{"compound": "amorphous In-Ga-Zn oxide (In:Ga:Zn = 2:1:3)", "system": "O atom (bonded to 1 In, 1 Ga and 2 Zn at 1.90 to 2.18 Å), defect-free, quenched sample 5", "method": "r²SCAN with semicore states", "remark": "such values missed their lab check; a learned potential made the glass; the sign means little, as η is near 1", "¹⁷O NMR quadrupolar coupling parameter C_Q [MHz]": 1.70}
{"compound": "amorphous multicomponent oxide with In, Ga and Zn cations in a mole ratio of 3:2:1", "system": "O atom (bonded to 2 In and 2 Zn; 3.87 Å from the defect) at an O vacancy (charge +2; the missing O was bonded to 1 In, 1 Ga and 1 Zn; nearest metals In at 2.2 Å, Ga at 2.5 Å, Zn at 2.7 Å, Zn at 2.7 Å and In at 3.5 Å)", "method": "HSE06 on r²SCAN geometries", "remark": "such values missed their lab check; a learned potential made the glass", "¹⁷O NMR quadrupolar coupling parameter C_Q [MHz]": -3.32}
{"compound": "amorphous InZnO_x (In/Zn = 5/1)", "system": "O atom (bonded to 3 In and 1 Zn at 1.91 to 2.23 Å), no defects, quench #6", "method": "r²SCAN with semicore states", "remark": "such values missed their lab check; a learned potential made the glass; the sign means little, as η is near 1", "¹⁷O NMR quadrupolar coupling parameter C_Q [MHz]": 0.73}
{"compound": "amorphous In-Ga oxide (In:Ga = 1:5)", "system": "O atom (bonded to 1 In and 2 Ga; to 2 In and 2 Ga without the defect; 2.34 Å from the defect) at interstitial H (charge +1; as a hydroxyl; nearest metals Ga at 2.4 Å, Ga at 2.5 Å, Ga at 2.9 Å, In at 3.0 Å and Ga at 3.1 Å)", "method": "LAK on r²SCAN geometries", "remark": "such values missed their lab check; a learned potential made the glass; includes a lasting rearrangement of the glass", "¹⁷O NMR quadrupolar coupling parameter C_Q [MHz]": 3.89}
{"compound": "amorphous InZnO_x (In/Zn = 1/2)", "system": "O atom (bonded to 1 In and 3 Zn; 3.51 Å from the defect) at interstitial H (charge -1; as a hydroxyl; nearest metals Zn at 2.2 Å, Zn at 2.5 Å, Zn at 2.6 Å, In at 2.8 Å and In at 2.9 Å)", "method": "LAK on r²SCAN geometries", "remark": "such values missed their lab check; a learned potential made the glass; it may ionize in a larger cell; metals trap two of the electrons, and in HSE06 such forms are almost never as stable as charge +1", "¹⁷O NMR quadrupolar coupling parameter C_Q [MHz]": -1.86}
{"compound": "amorphous Ga-Zn oxide (Ga:Zn = 1:2)", "system": "O atom (bonded to 4 Zn; 3.40 Å from the defect) at an O vacancy with one H 3.8 Å away (charge -1; as H on metal; the missing O was bonded to 2 Ga and 1 Zn; the metals nearest to the vacant site are Zn at 1.7 Å, Ga at 1.8 Å, Zn at 2.1 Å, Zn at 2.4 Å and Zn at 2.8 Å)", "method": "HSE06 on r²SCAN geometries", "remark": "such values missed their lab check; a learned potential made the glass; metals trap two of the electrons, and in HSE06 such forms are almost never as stable as charge +1", "¹⁷O NMR quadrupolar coupling parameter C_Q [MHz]": -2.72}
{"compound": "amorphous In-Ga oxide (In:Ga = 1:2)", "system": "O atom (bonded to 3 Ga; 2.70 Å from the defect) at interstitial H (charge -1; as a hydroxyl; nearest metals Ga at 2.4 Å, In at 2.8 Å, Ga at 2.9 Å, Ga at 3.1 Å and Ga at 3.4 Å)", "method": "HSE06 on r²SCAN geometries", "remark": "such values missed their lab check; a learned potential made the glass; metals trap two of the electrons, and in HSE06 such forms are almost never as stable as charge +1", "¹⁷O NMR quadrupolar coupling parameter C_Q [MHz]": 5.62}
{"compound": "amorphous multicomponent oxide with In, Ga and Zn cations in a mole ratio of 1:3:2", "system": "O atom (bonded to 1 In and 2 Ga at 1.83 to 2.14 Å), no defects, quench #8", "method": "r²SCAN with semicore states", "remark": "such values missed their lab check; a learned potential made the glass", "¹⁷O NMR quadrupolar coupling parameter C_Q [MHz]": 5.46}
{"compound": "amorphous In-Ga-Zn oxide (In:Ga:Zn = 2:3:1)", "system": "O atom (bonded to 1 In, 1 Ga and 1 Zn at 1.83 to 2.09 Å), defect-free, quenched sample 7", "method": "r²SCAN with semicore states", "remark": "such values missed their lab check; a learned potential made the glass", "¹⁷O NMR quadrupolar coupling parameter C_Q [MHz]": 5.86}
{"compound": "underdense amorphous InGaZnO4 of density 5.53 g/cm³", "system": "O atom (bonded to 2 Ga and 1 Zn; 3.20 Å from the defect) at an O vacancy with one H 2.5 Å away (charge -1; as H on metal; the missing O was bonded to 4 In; the metals nearest to the vacant site are In at 1.9 Å, In at 2.0 Å, In at 2.5 Å, In at 2.7 Å and Ga at 3.6 Å)", "method": "LAK on r²SCAN geometries", "remark": "such values missed their lab check; a learned potential made the glass; metals trap two of the electrons, and in HSE06 such forms are almost never as stable as charge +1; includes a lasting rearrangement of the glass", "¹⁷O NMR quadrupolar coupling parameter C_Q [MHz]": 4.43}
{"compound": "amorphous InGaO_x (In/Ga = 2/1)", "system": "O atom (bonded to 2 In and 1 Ga; 1.54 Å from the defect) at interstitial H (charge +1; as a hydroxyl; nearest metals In at 2.5 Å, In at 2.6 Å, In at 2.8 Å, Ga at 2.8 Å and In at 3.1 Å)", "method": "LAK on r²SCAN geometries", "remark": "such values missed their lab check; a learned potential made the glass; the sign means little, as η is near 1", "¹⁷O NMR quadrupolar coupling parameter C_Q [MHz]": 2.09}
{"compound": "amorphous multicomponent oxide with In, Ga and Zn cations in a mole ratio of 1:3:6", "system": "O atom (bonded to 1 In and 3 Zn; 3.70 Å from the defect) at interstitial H (charge +1; as a hydroxyl; nearest metals Ga at 2.5 Å, Zn at 2.6 Å, In at 3.0 Å, Zn at 3.0 Å and Zn at 3.1 Å)", "method": "LAK on r²SCAN geometries", "remark": "such values missed their lab check; a learned potential made the glass", "¹⁷O NMR quadrupolar coupling parameter C_Q [MHz]": 1.01}